Computed values

## 4H-SiC (P63mc), Cl on C's site next to interstitial N, in its lowest form at each charge
r2SCAN meta-GGA results
remark: not checked against measurements
V_rel (q = 0): 16.9 Å^3
slope of the defect formation energy versus biaxial strain in the (001) plane (tensile positive) for charge state 0: -124 meV/%
∂E_form/∂ε for [100] uniaxial loading with free lateral relaxation, tensile strain positive, charge 0: -49 meV/%

## rearranged form of fluorinated wurtzite ZnO(10-10), with F, recoil ejection of O from the surface, kick along the outward normal to the O atom, which has 3 O-Zn bonds to the surface and lies 1.73 Å below the highest atom, 1.34 nm² cell at 0 K
RPBE on r2SCAN geometries results
remark: not checked against measurements
vertical dissociation energy for removing a neutral oxygen atom at fixed geometry: 5.89 eV

## ScI₃* → ScI₂* + I* on Sc-precovered Al/Sc-terminated Al₃Sc(111) (10.3 Sc/nm²), 1.16 nm² cell
harmonic transition-state theory on r2SCAN+rVV10//rev-vdW-DF2 results
remark: the same calculation in rev-vdW-DF2 missed its lab check on clean surfaces' barriers; the saddle has no imaginary mode on a rigid slab; may be too fast, as any rise to the separated fragments isn't counted
log10 of the reaction probability per gas-surface collision at 300 °C: 0.0

## reaction Rh(acac)(CO)₂* → Rh(CH₃C(O)CHC(CH₂)O)(CO)₂* + H* on Rh(111) precovered with 3.8 CO per nm², 1.57 nm² cell, acac: acetylacetonate
optB88-vdW//rev-vdW-DF2 results
remark: the same calculation in rev-vdW-DF2 missed its lab check on clean surfaces' barriers
Ea from the adsorbed reactant: 0.54 eV
transition-state level on the energy profile, with the gas-phase reactant as zero: -3.05 eV
coverage-induced shift of the transition-state energy from its clean-surface value, both relative to the gas phase: -0.20 eV

## pristine (0001) facet of alpha-Al₂O₃, gain peak (mostly the symmetric C-H stretch of CH3 bonded to Si) in the infrared difference spectrum (after less before, reacting groups only, field normal to the surface, 20 cm-1 line width) of the step SiMe3Cl → SiMe3* + Cl*, 1.4 nm² cell
r2SCAN+rVV10 results
remark: not checked against measurements; other bonds also changed, which the equation doesn't show; the product may have lower forms
increase in infrared intensity per cell (equivalent single line of the same height): 4.4 km/mol

## ordered Ga₀.₅Al₀.₅Sb (P-4m2), C_Al center, an ordered alloy, in the growth that favours it most, with chemical potentials relative to the elements of 0 eV for C and -0.48 eV for Al
r2SCAN+rVV10 with HSE06 band edges results
remark: not checked against measurements
defect formation energy of the +1 charge state for EF at the valence band edge: 3.47 eV
defect formation energy of the 0 charge state for EF at the valence band edge: 4.14 eV
defect formation energy of the -1 charge state for EF at the valence band edge: 5.13 eV
formation energy for EF in the middle of the band gap: 4.02 eV

## gaseous pyrazole
G0W0@ωB97X-D3(BJ)//ωB97X-D3(BJ) results
remark: not checked against measurements
IE of occupied level 10, numbered from the top with degenerate levels merged: 20.2 eV
IE of occupied level 11, numbered from the top with degenerate levels merged: 24.7 eV
IE of occupied level 12, numbered from the top with degenerate levels merged: 25.8 eV
IE of occupied level 13, numbered from the top with degenerate levels merged: 31.9 eV

## TiB2 (P6/mmm), Os on Ti's site, rich limits set by the pure elements or spontaneous vacancies, ignoring other compounds
r2SCAN meta-GGA results
remark: not checked against measurements; may not be converged with the cell's size
solution energy of Os under Ti-rich conditions, relative to bulk Os: 4.65 eV
solution energy of Os under B-rich conditions, relative to bulk Os: 1.29 eV

## SiO₂/Si(111), Si dangling bond (backed by two O and one Si) with added F (charge 0; 1.6 Å into the amorphous SiO2 from the interface; nearest its centre are F at 0.8 Å, Si at 0.8 Å and O at 2.0 Å) in a stack
PBEsol on HSE06 geometries results
remark: atoms' shifts narrowly missed their lab check; one small model of the interface
defect-induced O 1s core-level binding-energy shift without final-state effects, for an individual atom 4.2 Å from the defect centre: 0.07 eV
defect-induced Si 2p core-level binding-energy shift without final-state effects, for an individual atom 4.5 Å from the defect centre: 0.05 eV
defect-induced O 1s core-level binding-energy shift without final-state effects, for an individual atom 4.5 Å from the defect centre: 0.04 eV

## antipolar orthorhombic (Pbca) HfO2 with La on 6.25% of the cation sites and compensating vacancies on 1.56% of the O sites, clamped to the polar phase's (111) plane at +2% biaxial strain, in its own lowest orientation, one quasi-random Hf30La2O63 cell
DFT-LDA results
remark: not checked against measurements
theoretical energy gap (counting any defect levels): 4.05 eV

## Ta₂O₅ (amorphous, 4.7 surface OH per nm²), C atom (in C6H17HfN2O; bonded to 2 H, N and C; one of 2 alike) of the adsorbed product of the step O-Hf(NEtMe)3* + H2O → O-Hf(NEtMe)2(OH)* + HNEtMe (earlier: Hf(NEtMe)4 binds at O-H and loses NEtMe as HNEtMe), coverage 0.79 per nm²
r2SCAN on r2SCAN+rVV10 geometries results
remark: one small patch, and a learned potential made the glass; the surface is metastable, as it has a lower form; the product may have lower forms
ground-state partial charge on C from Bader analysis: 0.46 e
atoms-in-molecules (AIM) charge on C with the core vacancy present and its charge counted: -0.73 e
extra electrons in the adsorbate's Bader volumes with the core hole relative to the ground state (overestimate of charge transfer): 0.10

## reaction Ru(cymene)(tmm)* → Ru(cyclo[C(CH(CH3)2)CHCHC(CH2)CHCH])(tmm)* + H* on Ru(0001) precovered with 7.5 CO per nm², 1.59 nm² cell, cymene: p-cymene, tmm: trimethylenemethane
r2SCAN+rVV10//rev-vdW-DF2 results
remark: the same calculation in rev-vdW-DF2 missed its lab check on clean surfaces' barriers; any barrier to entering the layer is left out
transition-state level on the energy profile, with the gas-phase reactant as zero: -1.73 eV

## the gas-phase ligand exchange InH2F + AlH3 → InH3 + AlH2F
collision theory for hard spheres 5 Å across results
remark: not checked against measurements; no saddle was found, and the real rate may be far lower
upper limit to log₁₀ k at 100 °C (high-pressure limit, k in cm³ molecule⁻¹ s⁻¹): -9.4
upper limit to log₁₀ k at 200 °C (high-pressure limit, k in cm³ molecule⁻¹ s⁻¹): -9.3
upper limit to log₁₀ k at 300 °C (high-pressure limit, k in cm³ molecule⁻¹ s⁻¹): -9.3
upper limit to log₁₀ k at 400 °C (high-pressure limit, k in cm³ molecule⁻¹ s⁻¹): -9.2

## hydroxylated (101) face of α-cristobalite SiO₂ with 4.9 OH nm⁻² present as single silanols, band of the O-H stretch of weakly hydrogen-bonded OH bonded to Si (the lower in wavenumber of 2 such; one mode per cell) at the reacting site before the step O-HfCl3* + glycol → O-HfCl2(OCH2CH2OH)* + HCl (earlier: HfCl4 binds at O-H and loses Cl as HCl), 1.6 nm² cell
rev-vdW-DF2 results
bond length averaged over the stretching bonds: 0.980 Å

## cubic GaAs, Pt_Ga center, charge 0, spin 3/2, about Td symmetry, nucleus: As with 1 Pt at 2.44 Å and 3 Ga at 2.45 to 2.46 Å, 2.44 Å from the atom with the most spin, mean of 4 alike
r2SCAN on HSE06 geometries results
remark: the ground state is unsure
quadrupole coupling constant e²qQ/h of ⁷⁵As: 19.1 MHz
spin density integrated over the atom's Voronoi cell: 0.241 electrons

## amorphous LaAlO3, one H2 molecule
r2SCAN on r2SCAN+rVV10 geometries results
remark: not checked against measurements; a learned potential made the glass; for the intact gas, which may also react with the glass; in some cells the gas reacts beyond the saddle, or a lower site may be missing, or a lower path may be missing, or a structure isn't fully relaxed
median Ea for diffusion (highest transition state on the easiest route through the glass vs. the most stable site, n = 5 cells): 1.24 eV